rearranged form of α-cristobalite SiO2(101) with NH2, recoil ejection of NH2 from the surface, kick along the outward normal to the group NH2 as a whole, which has 1 N-Si bond to the surface and whose N lies 0.89 Å below the highest atom, 1.63 nm² cell at 0 K, one trajectory after a recoil of 6.516 eV / r2SCAN molecular dynamics / magnetic moment enclosed by the atom-centred spheres of the NH₂ at a simulation time of 6.23 fs 0.00 μB / magnetic moment enclosed by the atom-centred spheres of the NH₂ at a simulation time of 14.63 fs 0.00 μB / magnetic moment enclosed by the atom-centred spheres of the NH₂ at a simulation time of 24.56 fs 0.40 μB / magnetic moment enclosed by the atom-centred spheres of the NH₂ at a simulation time of 39.56 fs 0.56 μB / magnetic moment enclosed by the atom-centred spheres of the NH₂ at a simulation time of 58.04 fs 0.59 μB
Si(100)-(2×1), with one NH2 and one H on each dimer, and every NH2 on the same side of the row, recoil ejection of NH2 from the surface, recoil: 4.814 eV to whole NH₂, direction: outward normal, surface attachment: 1 N-Si bond, depth of group's N below highest atom: 0.61 Å, cell: 1.18 nm², temperature: 0 K, one trajectory / r2SCAN molecular dynamics / magnetic moment enclosed by the atom-centred spheres of the NH₂ at a simulation time of 7.41 fs 0.00 μB / magnetic moment enclosed by the atom-centred spheres of the NH₂ at a simulation time of 16.19 fs 0.00 μB / magnetic moment enclosed by the atom-centred spheres of the NH₂ at a simulation time of 28.19 fs 0.44 μB / magnetic moment enclosed by the atom-centred spheres of the NH₂ at a simulation time of 46.19 fs 0.56 μB